orthorhombic Ge2Sn2Si3C (#38) was studied in r2SCAN meta-GGA, where its average distance between Sn and its 2 nearest neighbours equals 2.421 Å. orthorhombic Ge2Sn3Si2C (#38) was studied in r2SCAN meta-GGA, where its average distance between Sn and its 2 nearest neighbours equals 2.542 Å.